{"formula": "SnZrPb2O6", "sg": "No. 6", "xc": "r²SCAN", "formation energy [eV/atom]": -2.19}
{"formula": "ScSb3Se4TeS", "sg": "No. 6", "case": "under an applied pressure of 3 GPa", "xc": "MACE-MPA-0+D3(BJ) (machine-learned potential)", "volume [Å³/atom]": 24.5}
{"formula": "VMoS2Se2", "sg": "No. 187", "xc": "optB88-vdW", "remark": "doubtful: it includes the strain energy of another functional's geometry", "formation energy [eV/atom]": -0.88}
{"formula": "Ag3P11", "sg": "Cm", "case": "-3% biaxial strain in the (001) plane", "xc": "r²SCAN", "longest distance from Ag to its first shell of neighbours [Å]": 2.563, "strain normal to the (001) plane [%]": 2.668}